{"compound": "trigonal Al2CaSiGeO8", "space_group": "#143", "method": "rigid-ion Morse (force field)", "mixing energy relative to CaAl2Si2O8 and CaAl2Ge2O8 in the P-3 structure [meV per atom]": 6.178}